Calculated properties

| Compound | Space group | Functional | Volume [Å³ per atom] |
|---|---|---|---|
| monoclinic Cd6HgSeTe6 | Cm, no. 8 | Stillinger-Weber (force field) | 33.0 |